Crystal, Space group, Theory, Remark, Mixing energy relative to Pt₃PdBi₈ and Pt₃PdSb₈ in the R3̄ structure [meV atom⁻¹]
Bi₃PdPt₃Sb₅, #1, revTPSS, doubtful: it includes the strain energy of another functional's geometry, 10.43